Simulation summary

In3AgY2 (space group P3m1, no. 156); r2SCAN; reflectance (450 nm): 51 %; reflectance (550 nm): 54 %; reflectance (633 nm): 58 %; reflectance (650 nm): 59 %